First-principles data

r2SCAN+rVV10 run on one Cl atom on free-standing graphene with a six-atom hole (one ring), where it lands finished: distance along the surface normal from the sheet mid-plane = 0.01 angstrom, Bader charge on Cl = -0.09 e, magnetic moment of Cl inside the projector-augmented-wave sphere = 0.01 μB, d_min(guest Cl–sheet C) = 1.73 angstrom, maximum atomic displacement in the sheet = 0.05 angstrom, net spin magnetisation = 1 μB
r2SCAN+rVV10 run on one carbon atom on suspended defect-free monolayer 1H-WS2, at the transition state for passing through (remark: the top is a crossing of two spin states, not a saddle) finished: distance along the surface normal from the sheet mid-plane = 2.56 angstrom, Bader charge on C = -0.38 e, magnetic moment of C inside the projector-augmented-wave sphere = 0.00 μB, d_min(guest C–sheet S) = 1.69 angstrom, d_min(guest C–sheet W) = 2.55 angstrom, maximum atomic displacement in the sheet = 0.20 angstrom
r2SCAN+rVV10 run on Zr single atom + V_S(top) + V_S(bottom), nearest pair, in free-standing 1T-ZrS2 monolayer, at its deepest site finished: atom–sheet distance, measured from the sheet's mid-plane = 0.21 angstrom, Bader charge of Zr = 1.82 e, Hirshfeld spin population of Zr, N↑ − N↓ = 0.09 μB, M_tot = 2 μB, shortest Zr-S distance = 2.46 angstrom, smallest Zr···Zr distance = 3.10 angstrom
r2SCAN+rVV10 run on one oxygen atom on suspended defect-free monolayer 1H-WSe2, where it lands finished: distance along the surface normal from the sheet mid-plane = 3.18 angstrom, Bader charge on O = -0.93 e, magnetic moment of O inside the projector-augmented-wave sphere = 0.00 μB, d_min(guest O–sheet Se) = 1.66 angstrom, maximum atomic displacement in the sheet = 0.16 angstrom, net spin magnetisation = 0.00 μB
r2SCAN+rVV10 run on one In atom adsorbed on 6% biaxially tensile-strained free-standing pristine monolayer 1H-WSe2, at the transition state for passing through finished: atom–sheet distance, measured from the sheet's mid-plane = 2.04 angstrom, Bader charge of In = 0.72 e, Hirshfeld spin population of In, N↑ − N↓ = 0.18 μB, M_tot = 1 μB, shortest In-Se distance = 2.56 angstrom, shortest In-W distance = 3.04 angstrom
r2SCAN+rVV10 run on lone vanadium atom on a free-standing one-layer 1H-WSe2 membrane with a small pore of two neighbouring missing Se columns, where it lands (remark: this method missed its lab check) finished: atom–sheet distance, measured from the sheet's mid-plane = 1.53 angstrom
r2SCAN+rVV10 run on isolated V atom on substrate-free 1T-TiS2 single layer with a cross-layer S vacancy pair on nearest-neighbour top and bottom sites, at its deepest site (remark: a lower state that displaces an atom of the sheet isn't counted) finished: atom–sheet distance, measured from the sheet's mid-plane = 1.23 angstrom, Bader charge of V = 1.21 e, shortest V-S distance = 2.26 angstrom, shortest V-Ti distance = 2.63 angstrom
r2SCAN+rVV10 run on one F atom on free-standing graphene with a six-atom hole (one ring) whose 6 rim atoms are replaced by N, at the transition state for passing through finished: distance along the surface normal from the sheet mid-plane = 2.18 angstrom, Bader charge on F = -0.40 e, magnetic moment of F inside the projector-augmented-wave sphere = 0.50 μB, d_min(guest F–sheet N) = 2.21 angstrom, d_min(guest F–sheet C) = 2.37 angstrom, maximum atomic displacement in the sheet = 0.02 angstrom
r2SCAN+rVV10 run on one Cl atom on an unsupported monolayer of h-BN perforated by a six-atom, one-ring pore with 6 singly H-capped rim atoms, where it lands finished: distance along the surface normal from the sheet mid-plane = 1.59 angstrom, Bader charge on Cl = -0.64 e, magnetic moment of Cl inside the projector-augmented-wave sphere = 0.11 μB, d_min(guest Cl–sheet B) = 1.91 angstrom, maximum atomic displacement in the sheet = 0.64 angstrom, net spin magnetisation = 1 μB
r2SCAN+rVV10 run on one P atom on free-standing monolayer h-BN with a four-atom hole (one N and its three neighbours), at its deepest site (remark: bonds of the sheet break open) finished: distance along the surface normal from the sheet mid-plane = 0.01 angstrom, Bader charge on P = 1.97 e, magnetic moment of P inside the projector-augmented-wave sphere = 0.02 μB, d_min(guest P–sheet N) = 1.62 angstrom, maximum atomic displacement in the sheet = 0.51 angstrom, net spin magnetisation = 1 μB
r2SCAN+rVV10 run on single Pb atom on freestanding pristine monolayer 1T-PtS2, at the transition state for passing through finished: atom–sheet distance, measured from the sheet's mid-plane = 1.37 angstrom, Bader charge of Pb = 0.96 e, Hirshfeld spin population of Pb, N↑ − N↓ = 0.00 μB, M_tot = 0.0 μB, shortest Pb-S distance = 2.43 angstrom, shortest Pb-Pt distance = 2.64 angstrom
r2SCAN+rVV10 run on one Se atom on free-standing graphene with a trivacancy, where it lands (remark: bonds of the sheet break open) finished: distance along the surface normal from the sheet mid-plane = 0.81 angstrom, Bader charge on Se = 0.68 e, magnetic moment of Se inside the projector-augmented-wave sphere = 0.00 μB, d_min(guest Se–sheet C) = 1.88 angstrom, maximum atomic displacement in the sheet = 0.66 angstrom, net spin magnetisation = 0.00 μB
r2SCAN+rVV10 run on one hydrogen atom on suspended defect-free monolayer 1H-MoS2, at the transition state for passing through finished: distance along the surface normal from the sheet mid-plane = 1.19 angstrom, Bader charge on H = -0.05 e, magnetic moment of H inside the projector-augmented-wave sphere = 0.00 μB, d_min(guest H–sheet S) = 1.44 angstrom, d_min(guest H–sheet Mo) = 2.02 angstrom, maximum atomic displacement in the sheet = 0.24 angstrom
r2SCAN+rVV10 run on Pb adatom on free-standing 1H-phase MoS2 monolayer with three missing S columns about a single ring, where it lands (remark: this method missed its lab check) finished: atom–sheet distance, measured from the sheet's mid-plane = 2.50 angstrom
r2SCAN+rVV10 run on one Co atom on free-standing monolayer 1T-PtS2 with two S vacancies, one in each face and as close as they can be, at the transition state for passing through finished: atom–sheet distance, measured from the sheet's mid-plane = 1.74 angstrom, Hirshfeld spin population of Co, N↑ − N↓ = 2.46 μB
r2SCAN+rVV10 run on one N atom on free-standing graphene with a divacancy whose 4 rim atoms are replaced by O, where it lands finished: distance along the surface normal from the sheet mid-plane = 1.43 angstrom, Bader charge on N = -0.96 e, magnetic moment of N inside the projector-augmented-wave sphere = 0.00 μB, d_min(guest N–sheet C) = 1.39 angstrom, maximum atomic displacement in the sheet = 0.54 angstrom, net spin magnetisation = 0.00 μB